First-principles data

Calculations on the reaction cyclo[CH2CH2CH2CH2CH2CH]* → cyclo[CH2CH2CH2CH2CHCH]* + H* on Si-terminated TiSi(210) (axes b < c < a) with optB88-vdW//rev-vdW-DF2 (remark: not checked against measurements) yield a reaction energy (each species adsorbed separately) of 0.26 eV.